DFT results

formula; case; method; theoretical electronic band gap [eV]; experimental value
cassiterite (SnO₂); +3.6% biaxial strain in the (110) plane; GLLB-SC; 2.24; SnO2 (P42/mnm): band gap = 3.5 eV (n-type electrode)